Computed values

We ran DFT-HSE06 on Mn1 Pb1 Pd2 (space group Fm-3m) (biaxial ε$_∥$ = +2.4%, (001) plane) and found that its theoretical bandgap is 0.00 eV.